[HSE06 ΔSCF on r2SCAN geometries] amorphous In-Zn oxide (In:Zn = 1:3), metal with a share of the trapped electrons at an O vacancy (charge 0) (remark: not checked against measurements; a learned potential made the glass; most sites may ionize in a larger cell; some sites include a lasting rearrangement of the glass): average In 3d binding energy shift of the 5 In atoms coordinated by 5 O, with respect to the In average in the defect-free film = -0.41 eV
[r2SCAN ΔSCF] amorphous In-Ga-Zn-O (In:Ga:Zn = 4:1:1), In atom (with a share of the trapped electrons; neighbours O at 2.05, 2.18 and 2.24 Å; nearest metal In at 2.69 Å; 2.12 Å from the defect) at an O vacancy holding one H (charge -1; as H on metal; the missing O was bonded to 4 In; nearest metals In at 1.8 Å, In at 2.1 Å, In at 2.5 Å, In at 2.5 Å and Ga at 3.4 Å) (remark: not checked against measurements; a learned potential made the glass; it may ionize in a larger cell; metals trap two of the electrons, and in HSE06 such forms are almost never as stable as charge +1; without the cell's charged background, about 0.2 eV higher per unit of positive charge): In 3d chemical shift in binding energy, referenced to the average of all In sites in the defect-free film = -0.19 eV
[LAK ΔSCF on r2SCAN geometries] amorphous In-Ga mixed oxide with a molar In-to-Ga ratio of 2:1, In atom (neighbours O at 2.08, 2.10, 2.13, 2.19, 2.35 and 2.36 Å; nearest metal Ga at 3.16 Å), defect-free, melt-quenched sample 4 (remark: not checked against measurements; a learned potential made the glass): In 3d chemical shift in binding energy, referenced to the average of all In sites in the defect-free film = -0.24 eV
[LAK ΔSCF on r2SCAN geometries] amorphous In-Ga mixed oxide with a molar In-to-Ga ratio of 1:5, metal with a share of the trapped electrons at an O vacancy holding one H (charge -1; with two electrons trapped on metals) (remark: not checked against measurements; a learned potential made the glass; without the cell's charged background, about 0.2 eV higher per unit of positive charge; some sites may ionize in a larger cell; some sites include a lasting rearrangement of the glass; most sites are probably less stable than at charge +1): mean In 3d core-level binding-energy shift over 13 In sites (relative to the In mean in the defect-free film) = -0.51 eV, lower end of the range of In 3d binding-energy shifts ΔEb at 13 In sites (zero at the In mean of the film without defects) = -1.07 eV, In 3d core-level shift (CLS) from the mean In 3d BE of the defect-free film, maximum across the 13 sites that are In = 0.02 eV
[r2SCAN ΔSCF] amorphous In-Ga-Zn-O (In:Ga:Zn = 3:2:1), In atom (with a share of the trapped electrons; neighbours O at 2.10, 2.16, 2.25 and 2.35 Å; nearest metal In at 2.94 Å; 1.9 Å from the defect) at an O vacancy with one H 2.4 Å away (charge -1; as H on metal; the missing O was bonded to 1 In, 1 Ga and 2 Zn; the metals nearest to the vacant site are In at 1.7 Å, In at 1.9 Å, Ga at 2.5 Å, In at 2.5 Å and In at 3.4 Å) (remark: not checked against measurements; a learned potential made the glass; it may ionize in a larger cell; metals trap two of the electrons, and in HSE06 such forms are almost never as stable as charge +1; without the cell's charged background, about 0.2 eV higher per unit of positive charge): In 3d chemical shift in binding energy, referenced to the average of all In sites in the defect-free film = -0.70 eV
[HSE06 ΔSCF on r2SCAN geometries] amorphous In-Ga-Zn-O (In:Ga:Zn = 5:1:3), In atom (with a share of the trapped electrons; neighbours O at 2.14, 2.23, 2.23 and 2.32 Å; nearest metal In at 2.97 Å; 1.98 Å from the defect) at an O vacancy holding one H (charge -1; as H on metal; the missing O was bonded to 3 In and 1 Zn; nearest metals In at 1.6 Å, In at 2.0 Å, Zn at 2.1 Å, In at 2.7 Å and In at 3.4 Å) (remark: not checked against measurements; a learned potential made the glass; it may ionize in a larger cell; metals trap two of the electrons, and in HSE06 such forms are almost never as stable as charge +1; without the cell's charged background, about 0.2 eV higher per unit of positive charge): In 3d chemical shift in binding energy, referenced to the average of all In sites in the defect-free film = -0.10 eV
[r2SCAN ΔSCF] amorphous In-Zn mixed oxide with a molar In-to-Zn ratio of 1:2, In atom (neighbours O at 2.08, 2.09, 2.10, 2.14 and 2.28 Å; nearest metal Zn at 3.05 Å), defect-free, melt-quenched sample 6 (remark: not checked against measurements; a learned potential made the glass): In 3d chemical shift in binding energy, referenced to the average of all In sites in the defect-free film = 0.07 eV
[LAK ΔSCF on r2SCAN geometries] amorphous In-Ga mixed oxide with a molar In-to-Ga ratio of 3:1, In atom (with a share of the trapped electrons; neighbours O at 2.10, 2.15 and 2.24 Å; nearest metal In at 2.95 Å; 3.26 Å from the defect) at interstitial H (charge -1; as a hydroxyl; nearest metals Ga at 2.3 Å, In at 2.7 Å, In at 2.8 Å, In at 2.9 Å and In at 3.1 Å) (remark: not checked against measurements; a learned potential made the glass; metals trap two of the electrons, and in HSE06 such forms are almost never as stable as charge +1; includes a lasting rearrangement of the glass; without the cell's charged background, about 0.2 eV higher per unit of positive charge): In 3d chemical shift in binding energy, referenced to the average of all In sites in the defect-free film = -0.14 eV
[HSE06 ΔSCF on r2SCAN geometries] amorphous In2O3 (a-In2O3), In atom (neighbours O at 2.16, 2.20, 2.20, 2.20 and 2.21 Å; H at 1.90 Å; nearest metal In at 3.10 Å; 1.9 Å from the defect) at an O vacancy holding one H (charge +1; as H on metal; the missing O was bonded to 4 In; nearest metals In at 2.0 Å, In at 2.1 Å, In at 2.2 Å, In at 2.9 Å and In at 3.5 Å) (remark: not checked against measurements; a learned potential made the glass; without the cell's charged background, about 0.2 eV higher per unit of positive charge): In 3d chemical shift in binding energy, referenced to the average of all In sites in the defect-free film = 0.11 eV
[HSE06 ΔSCF on r2SCAN geometries] amorphous In-Ga-Zn oxide (In:Ga:Zn = 3:1:1), In atom (neighbours O at 2.12, 2.17, 2.17, 2.20 and 2.36 Å; H at 1.93 Å; nearest metal In at 3.16 Å; 1.93 Å from the defect) at an O vacancy holding two H (charge +2; as one H on metal and a hydroxyl; the missing O was bonded to 3 In and 1 Zn; nearest metals In at 2.1 Å, In at 2.2 Å, Zn at 2.7 Å, In at 2.7 Å and Zn at 2.9 Å) (remark: not checked against measurements; a learned potential made the glass; without the cell's charged background, about 0.2 eV higher per unit of positive charge): In 3d chemical shift in binding energy, referenced to the average of all In sites in the defect-free film = 0.04 eV
[HSE06 ΔSCF on r2SCAN geometries] amorphous In-Ga-Zn-O (In:Ga:Zn = 2:1:1), In atom (neighbours O at 2.16, 2.18, 2.22, 2.24 and 2.37 Å; H at 1.77 Å; nearest metal Ga at 2.89 Å; 1.77 Å from the defect) at interstitial H (charge -1; as H on metal; nearest metals In at 1.8 Å, In at 2.7 Å, Zn at 2.8 Å, Zn at 2.9 Å and Zn at 3.5 Å) (remark: not checked against measurements; a learned potential made the glass; usually not the lowest form at this charge; without the cell's charged background, about 0.2 eV higher per unit of positive charge): In 3d chemical shift in binding energy, referenced to the average of all In sites in the defect-free film = -0.16 eV
[PBEsol ΔSCF on HSE06 geometries] a-Al2O3-coated a-In3GaZn2O8, In atom (bonded to 1 H at 2.05 Å and 5 O at 2.09 to 2.30 Å; bonded to the added H; 1.1 Å into the amorphous In3GaZn2O8 from the interface) at an O vacancy with added H (charge +1; 0.8 Å into the amorphous In3GaZn2O8 from the interface) in a stack (remark: atoms' shifts narrowly missed their lab check; one small model of the interface): In 3d binding energy shift relative to the average inside the defect-free amorphous In3GaZn2O8 = 0.70 eV, initial-state contribution to the In 3d core-level shift relative to the mean line position inside defect-free amorphous In3GaZn2O8 = 0.67 eV, ΔBE(In 3d), final-state component, w.r.t. avg. BE inside defect-free a-In3GaZn2O8 = 0.03 eV
[HSE06 ΔSCF] amorphous SiO2 on amorphous InGaZnO4 (model 2), In atom (bonded to 5 O at 1.99 to 2.39 Å; 4.2 Å from the defect's centre; 1.2 Å into the amorphous InGaZnO4 from the interface) at N on O's site with added H (charge +6; 0.2 Å into the amorphous InGaZnO4 from the interface) in a stack (remark: atoms' shifts narrowly missed their lab check; one small model of the interface; includes a wider rearrangement of the stack; an unsure alignment): In 3d binding energy shift with respect to the same atom without the defect = 1.40 eV
[r2SCAN ΔSCF] wurtzite GaN (P63mc), In on Ga's site next to Mg on Ga's site, charge -1, atom: In with 4 N at 2.08 to 2.13 Å, part of the defect (remark: such values missed their lab check, which had only other elements): In 3d binding energy minus that of indium substituting for gallium in charge state 0 = -0.48 eV, initial-state term of ΔEB(In 3d) (reference: In on the Ga site, defect charge 0) = -0.48 eV, final-state contribution to the In 3d core-level shift relative to In on the Ga site in charge state 0 = 0.00 eV
[LAK ΔSCF on r2SCAN geometries] amorphous In-Ga mixed oxide with a molar In-to-Ga ratio of 1:2, In atom (neighbours O at 2.04, 2.07, 2.13, 2.23, 2.33 and 2.59 Å; nearest metal Ga at 3.15 Å; 2.71 Å from the defect) at interstitial H (charge +1; as a hydroxyl; nearest metals Ga at 2.5 Å, Ga at 2.7 Å, Ga at 2.7 Å, In at 2.7 Å and Ga at 3.3 Å) (remark: not checked against measurements; a learned potential made the glass; without the cell's charged background, about 0.2 eV higher per unit of positive charge): In 3d chemical shift in binding energy, referenced to the average of all In sites in the defect-free film = 0.00 eV
[HSE06 ΔSCF on r2SCAN geometries] amorphous In-Zn mixed oxide with a molar In-to-Zn ratio of 1:5, In atom (with a share of the trapped electrons; neighbours O at 2.15, 2.22, 2.25 and 2.49 Å; nearest metal Zn at 2.61 Å; 2.44 Å from the defect) at an O vacancy holding one H (charge -1; as H on metal; the missing O was bonded to 2 In and 2 Zn; nearest metals Zn at 1.8 Å, In at 2.3 Å, In at 2.4 Å, Zn at 2.7 Å and Zn at 3.6 Å) (remark: not checked against measurements; a learned potential made the glass; it may ionize in a larger cell; metals trap two of the electrons, and in HSE06 such forms are almost never as stable as charge +1; without the cell's charged background, about 0.2 eV higher per unit of positive charge): In 3d chemical shift in binding energy, referenced to the average of all In sites in the defect-free film = -0.63 eV
[r2SCAN ΔSCF] amorphous In-Ga oxide (In:Ga = 1:1), In atom (with a share of the trapped electrons; neighbours O at 2.09, 2.11, 2.40 and 2.40 Å; nearest metal In at 2.80 Å; 2.63 Å from the defect) at interstitial H (charge -1; as a hydroxyl; nearest metals In at 2.5 Å, In at 2.5 Å, In at 2.6 Å, In at 2.8 Å and Ga at 3.0 Å) (remark: not checked against measurements; a learned potential made the glass; metals trap two of the electrons, and in HSE06 such forms are almost never as stable as charge +1; includes a lasting rearrangement of the glass; without the cell's charged background, about 0.2 eV higher per unit of positive charge): In 3d chemical shift in binding energy, referenced to the average of all In sites in the defect-free film = -0.06 eV
[r2SCAN ΔSCF] amorphous In-Ga-Zn oxide (In:Ga:Zn = 1:4:1), In atom (with a share of the trapped electrons; neighbours O at 2.14, 2.17, 2.20, 2.27 and 2.49 Å; nearest metal Ga at 2.68 Å; 2.75 Å from the defect) at interstitial H (charge -1; as a hydroxyl; nearest metals Ga at 2.5 Å, In at 2.7 Å, In at 2.8 Å, In at 3.2 Å and Ga at 3.2 Å) (remark: not checked against measurements; a learned potential made the glass; metals trap two of the electrons, and in HSE06 such forms are almost never as stable as charge +1; without the cell's charged background, about 0.2 eV higher per unit of positive charge): In 3d chemical shift in binding energy, referenced to the average of all In sites in the defect-free film = -0.67 eV
[HSE06 ΔSCF] a-HfO2-coated a-InGaZnO4, In atom (bonded to 4 O at 2.01 to 2.18 Å; 2.4 Å from the defect's centre; 1.5 Å into the amorphous InGaZnO4 from the interface) at an O vacancy (charge 0; 2.4 Å into the amorphous InGaZnO4 from the interface) in a stack (remark: atoms' shifts narrowly missed their lab check; one small model of the interface; includes a wider rearrangement of the stack; atoms move off their sites): In 3d binding energy shift with respect to the same atom without the defect = 0.03 eV
[LAK ΔSCF on r2SCAN geometries] amorphous In-Zn mixed oxide with a molar In-to-Zn ratio of 2:1, In atom (with a share of the trapped electrons; neighbours O at 2.09, 2.23, 2.28 and 2.32 Å; nearest metal Zn at 3.12 Å; 2.8 Å from the defect) at interstitial H (charge -1; as a hydroxyl; nearest metals In at 2.4 Å, In at 2.6 Å, Zn at 2.7 Å, Zn at 2.7 Å and In at 2.8 Å) (remark: not checked against measurements; a learned potential made the glass; it may ionize in a larger cell; metals trap two of the electrons, and in HSE06 such forms are almost never as stable as charge +1; without the cell's charged background, about 0.2 eV higher per unit of positive charge): In 3d chemical shift in binding energy, referenced to the average of all In sites in the defect-free film = -1.09 eV
[HSE06 ΔSCF on r2SCAN geometries] low-density a-InGaZnO4 (ρ = 5.24 g/cm³), In atom (with a share of the trapped electrons; neighbours O at 2.10, 2.25, 2.26 and 2.30 Å; nearest metal In at 2.74 Å; 1.98 Å from the defect) at an O vacancy with one H 3.9 Å away (charge -1; as H on metal; the missing O was bonded to 2 In and 1 Ga; the metals nearest to the vacant site are In at 1.6 Å, In at 2.0 Å, In at 2.9 Å, In at 3.5 Å and Ga at 3.5 Å) (remark: not checked against measurements; a learned potential made the glass; metals trap two of the electrons, and in HSE06 such forms are almost never as stable as charge +1; without the cell's charged background, about 0.2 eV higher per unit of positive charge): In 3d chemical shift in binding energy, referenced to the average of all In sites in the defect-free film = -0.15 eV
[HSE06 ΔSCF] a-Al2O3-coated a-InGa3Zn2O8, In atom (bonded to 6 O at 2.05 to 2.49 Å; 2.5 Å from the defect's centre; 1.5 Å into the amorphous InGa3Zn2O8 from the interface) at an O vacancy with added 2 H (charge +2; 0.1 Å into the amorphous Al2O3 from the interface) in a stack (remark: atoms' shifts narrowly missed their lab check; one small model of the interface; includes a wider rearrangement of the stack): In 3d binding energy shift with respect to the same atom without the defect = 0.83 eV
[LAK ΔSCF on r2SCAN geometries] amorphous In-Ga-Zn-O (In:Ga:Zn = 2:1:3), In atom (with a share of the trapped electrons; neighbours O at 2.10, 2.17 and 2.28 Å; nearest metal Ga at 2.66 Å; 1.72 Å from the defect) at an O vacancy with one H 3.6 Å away (charge -1; as H on metal; the missing O was bonded to 1 In, 2 Ga and 1 Zn; the metals nearest to the vacant site are Ga at 1.3 Å, In at 1.7 Å, Zn at 2.7 Å, Ga at 3.1 Å and Zn at 3.3 Å) (remark: not checked against measurements; a learned potential made the glass; metals trap two of the electrons, and in HSE06 such forms are almost never as stable as charge +1; without the cell's charged background, about 0.2 eV higher per unit of positive charge): In 3d chemical shift in binding energy, referenced to the average of all In sites in the defect-free film = -0.12 eV
[HSE06 ΔSCF on r2SCAN geometries] amorphous In-Ga-Zn-O (In:Ga:Zn = 1:1:2), In atom (with a share of the trapped electrons; neighbours O at 2.15, 2.25, 2.26, 2.26 and 2.47 Å; nearest metal Zn at 2.60 Å; 4.14 Å from the defect) at interstitial H (charge -1; as a hydroxyl; nearest metals Zn at 2.5 Å, Zn at 2.5 Å, Zn at 2.7 Å, Ga at 2.8 Å and In at 3.1 Å) (remark: not checked against measurements; a learned potential made the glass; it may ionize in a larger cell; metals trap two of the electrons, and in HSE06 such forms are almost never as stable as charge +1; includes a lasting rearrangement of the glass; without the cell's charged background, about 0.2 eV higher per unit of positive charge): In 3d chemical shift in binding energy, referenced to the average of all In sites in the defect-free film = -1.09 eV
[PBEsol ΔSCF on r2SCAN geometries] ZB InP, silver substituting for indium (Ag_In), charge -2, atom: In with 4 P at 2.52 to 2.58 Å, 4.1 Å from the defect (remark: such values missed their lab check, which had only other elements; one k-point can split like atoms by about 0.3 eV): EB(In 3d) − EB(In 3d, perfect crystal) = -0.56 eV